DFT results

Formula	Symmetry	Functional	Computed band gap E<sub>g</sub> [eV]
SnO(SO<sub>4</sub>)	C2/c	hybrid DFT (HSE06)	4.93
ScV3O9	C2/c	r2SCAN+U	3.01